transition-state theory with Eckart tunneling on CCSD(T)//ωB97X-D3(BJ) run on formation of SiCl3SiClF2 from SiCl4 and SiF2 via gas-phase insertion (remark: the same calculation in ωB97M-V missed its lab check on rates; may be far slower at low pressure) finished: log10 rate constant (cm3 molecule-1 s-1, 100 °C, high-P limit) = -25.7, log10 rate constant (cm3 molecule-1 s-1, 200 °C, high-P limit) = -23.3, log10 rate constant (cm3 molecule-1 s-1, 300 °C, high-P limit) = -21.7, log10 rate constant (cm3 molecule-1 s-1, 400 °C, high-P limit) = -20.5
r²SCAN+rVV10//rev-vdW-DF2 run on surface-bound CH3Br on silicon-terminated C54-TiSi2(111) (remark: the same calculation in rev-vdW-DF2 missed its lab check on binding energies) finished: Gibbs adsorption energy within the harmonic approximation at 200 °C and 10 Pa = 0.68 eV, Gibbs adsorption energy within the harmonic approximation at 300 °C and 10 Pa = 0.90 eV, Gibbs adsorption energy within the harmonic approximation at 400 °C and 10 Pa = 1.11 eV